Calculated properties

the gas-phase reaction HiPr-amd → CH3CH(CH3)NC(CH3)NC(CH3)CH3 + H2 (HiPr-amd: N,N'-diisopropylacetamidine) was studied in transition-state theory on ωB97M(2)//PBE0-D3(BJ) with Lindemann falloff (remark: the same calculation in ωB97M-V missed its lab check on main-group rates), where its log10 k (s⁻¹) at 300 °C in 100 Pa N<sub>2</sub> equals -8.3.
the gas-phase dissociative electron attachment e⁻ + SnMeCl → SnMe + Cl⁻ was studied in r2SCAN-D4//ωB97X-D3(BJ) (remark: not checked against measurements), where its thermochemical onset at 0 K equals 0.45 eV.
Al_Zn with added H near the a-HfO<sub>2</sub>/a-InGaZn<sub>4</sub>O<sub>7</sub> interface (2.3 Å into the amorphous InGaZn4O7 from interface 1) was studied in HISS (remark: one site in one model; not checked against measurements), where its energy gain on capture of a free H atom (positive if bound), Fermi level at the a-InGaZn<sub>4</sub>O<sub>7</sub> valence band maximum equals 5.60 eV, its E<sub>bind</sub> of H (isolated-atom reference, positive = stable against loss of the atom), E<sub>F</sub> at mid-gap of amorphous InGaZn<sub>4</sub>O<sub>7</sub> equals 3.90 eV and its binding energy of H relative to a free H atom (positive if bound), Fermi level at the CBM of amorphous InGaZn<sub>4</sub>O<sub>7</sub> equals 2.20 eV.
The reaction O-H* + HfCl4 → O-HfCl3* + HCl at a full inhibitor layer of acetic acid (bound by AcOH + OH* → C2H3O2* + H2O; 3.8 per nm²), less one molecule per cell, on disordered RuO2 layer on Ru(0001), with 3.8 OH per nm² (a model of ruthenium's native oxide) (1.57 nm² cell) was studied in r2SCAN+rVV10 (remark: not checked against measurements; from a constrained structure, not a true saddle; one patch of a glass that a learned potential made; the reference layer relaxed to a lower form; the true top may be higher), where its E<sub>TS</sub> relative to the separated reactants equals -1.14 eV, its activation energy from the adsorbed state equals 0.72 eV and its transition-state destabilization by the inhibitor (positive if raised), inhibited minus uninhibited surface at their respective best sites equals 0.21 eV.